{"compound": "Ge–Se pair (neutral atoms, isolated)", "system": "lowest-energy state found, separate α and β spatial orbitals", "method": "scalar-relativistic r²SCAN", "⟨S^2⟩ at 0.25 Å separation": 0.00, "⟨S^2⟩ at 0.3 Å separation": 2.00, "⟨S^2⟩ at 0.35 Å separation": 2.01, "⟨S^2⟩ at 0.4 Å separation": 2.01, "⟨S^2⟩ at 0.45 Å separation": 2.00, "⟨S^2⟩ at 0.5 Å separation": 2.00}
{"compound": "Tl–Pb pair (neutral atoms, isolated)", "system": "lowest-energy state found, separate α and β spatial orbitals", "method": "scalar-relativistic r²SCAN", "⟨S^2⟩ at 1.6 Å separation": 0.75, "⟨S^2⟩ at 1.8 Å separation": 0.75, "⟨S^2⟩ at 2 Å separation": 0.75, "⟨S^2⟩ at 2.2 Å separation": 3.76, "⟨S^2⟩ at 2.4 Å separation": 3.76, "⟨S^2⟩ at 2.6 Å separation": 3.76}